First-principles data

optB86b-vdW predicts that Al3AsSb2 (space group I-4m2) has a hole conductivity effective mass (directional harmonic mean) of 0.183 m_0, a GH of 31.20 GPa, a modulus of elasticity (Hill average) of 79.08 GPa, an elastic stiffness coefficient c11 of 104.6 GPa and an elastic stiffness coefficient c12 of 23.48 GPa.
PBEsol+D3 predicts that KTlS (space group P3m1) has a hole conductivity effective mass (directional harmonic mean) of 0.979 m_0.
DFT (PBEsol) predicts that Y2PdZnO6 (space group R-3) has a hole conductivity effective mass (directional harmonic mean) of 1.605 m_0, a GH of 41.93 GPa, a modulus of elasticity (Hill average) of 112.5 GPa, an elastic stiffness coefficient c11 of 255.1 GPa and an elastic stiffness coefficient c12 of 152.2 GPa.
r2SCAN+D3(BJ)-ATM gives Al2Ga2N3P (space group Cm) a hole conductivity effective mass (directional harmonic mean) of 0.364 m_0 and a ΔE_mix vs. Cm Ga4N3P and Cm Al4N3P of -30.99 meV atom⁻¹.
DFT (r2SCAN) predicts that Li2RbPSe2S2 (space group Fmm2) has a hole conductivity effective mass (directional harmonic mean) of 1.524 m_0, an ω_max(Γ) of the simulation cell of 541.2 cm^-1 and a ΔE_mix vs. I-42m Li2RbPS4 and I-42m Li2RbPSe4 of 4.216 meV atom⁻¹.
WC gives ScAuF4 (space group P4/mmm) (remark: doubtful) a hole conductivity effective mass (directional harmonic mean) of 3.835 m_0.
DFT (LDA) gives RbTlI2 (space group R3m) a hole conductivity effective mass (directional harmonic mean) of 1.388 m_0.
LDA+U predicts that CdB2SiO6 (space group R-3) has a hole conductivity effective mass (directional harmonic mean) of 1.665 m_0.
DFT (r2SCAN) predicts that CdSbP (space group C2) has a hole conductivity effective mass (directional harmonic mean) of 0.188 m_0.
DFT (PBEsol) gives Rb2InBiI6 (space group R3) a hole conductivity effective mass (directional harmonic mean) of 0.110 m_0, a GH of 4.32 GPa, a modulus of elasticity (Hill average) of 11.69 GPa, an elastic stiffness coefficient c11 of 20.81 GPa and an elastic stiffness coefficient c12 of 12.35 GPa.
r2SCAN+D3(BJ) predicts that ordered RbK0.5Na0.5PtC2 (space group Cm) (remark: doubtful) has a hole conductivity effective mass (directional harmonic mean) of 0.486 m_0.
DFT (r2SCAN) predicts that ordered Sn0.75Ge0.25Se2 (space group C2) has a hole conductivity effective mass (directional harmonic mean) of 0.532 m_0, a GH of 8.91 GPa, a modulus of elasticity (Hill average) of 22.32 GPa, an ω_max(Γ) of the simulation cell of 286.9 cm^-1, a ΔE_mix vs. I-42d GeSe2 and I-42d SnSe2 of 0.615 meV atom⁻¹ and a VRH Poisson's ratio of 0.252.
TASK predicts that Cd6TeS5 (space group Cm) has a hole conductivity effective mass (directional harmonic mean) of 0.638 m_0.
rVV10 predicts that BeZnI3Br (space group P1) (remark: doubtful) has a hole conductivity effective mass (directional harmonic mean) of 1.088 m_0.
rSCAN predicts that ordered AlP0.6As0.4 (space group R3m) has a hole conductivity effective mass (directional harmonic mean) of 0.328 m_0.
r2SCAN+D4 predicts that NaAg4Cl5 (space group I4/mmm) has a hole conductivity effective mass (directional harmonic mean) of 0.804 m_0.
DFT (LDA) gives K2PtS2 (space group Cmc21) a hole conductivity effective mass (directional harmonic mean) of 1.667 m_0.
DFT (r2SCAN) gives Nb2VMn3Al6 (space group Imm2) (remark: doubtful) a hole conductivity effective mass (directional harmonic mean) of 0.556 m_0.
DFT (PBEsol) gives Rb2Na2ThO4 (space group C2/m) (remark: doubtful) a hole conductivity effective mass (directional harmonic mean) of 4.380 m_0.
SCAN+rVV10 gives LiBeZrAu (space group F-43m) (remark: doubtful) a hole conductivity effective mass (directional harmonic mean) of 1.117 m_0.
DFT (PBEsol) predicts that CaPdO3 (space group Cmcm) has a hole conductivity effective mass (directional harmonic mean) of 2.124 m_0, a GH of 77.32 GPa, a modulus of elasticity (Hill average) of 199.3 GPa, a VRH Poisson's ratio of 0.289, a vL (polycrystal) of 6.678 km s⁻¹ and a transverse sound velocity vt of the polycrystalline aggregate of 3.638 km s⁻¹.
WC predicts that HgAl4Sb4S (space group R3m) has a hole conductivity effective mass (directional harmonic mean) of 0.174 m_0.
DFT (r2SCAN) gives CsBeAs (space group P-6m2) (remark: doubtful) a hole conductivity effective mass (directional harmonic mean) of 0.376 m_0.
vdW-DF2 gives AgCdIrH6 (space group F-43m) a hole conductivity effective mass (directional harmonic mean) of 1.221 m_0, an elastic stiffness coefficient c11 of 81.76 GPa, an elastic stiffness coefficient c12 of 50.90 GPa and an elastic stiffness coefficient c44 of -2.27 GPa.